Compound	System	Method	Remark	Result
amorphous SiO2 with 4.1 OH per nm², carrying the product of O-H* + Ru(EtCp)(dmpd) → O-Ru(EtCp)* + Hdmpd	reaction Ru(EtCp)* + H2 → RuH(EtCp)* + H* (with that H on an atom that held the fragment), 1.45 nm² cell	ωB97M-V//r2SCAN+rVV10	not checked against measurements; one patch of a glass that a learned potential made; the precursor's own reaction is doubtful; the reference surface isn't in its lowest form; the reference surface relaxed to a lower form; the slab has a lower form	Ea from the adsorbed state 0.97 eV; transition-state energy relative to the separated reactants 0.55 eV
β-Si3N4(0001) with 6.0 NH2 and 6.0 NH per nm²	etch step (*N)2(*NH)Si(CF3) + H2O(g) → (*N)2Si(CF3)(OH) + *NH2 (H2O breaking the Si-N back bond (to *NH)), 1.50 nm² cell	RPBE//r2SCAN+rVV10	r2SCAN+rVV10 missed its lab check on barriers	intrinsic activation energy (relative to the adsorbed reactant) 2.37 eV; transition-state energy relative to the separated reactants 2.34 eV; reverse activation energy from an intermediate 0.63 eV